DFT results

diffusion of the pair of substitutional Ta and a vacancy on Al sites along the (211) twin boundary in θ-CuAl2 was studied in RPBE (remark: not checked against measurements), where its segregation energy from the same defect in bulk CuAl2 (negative if bound) equals -0.45 eV.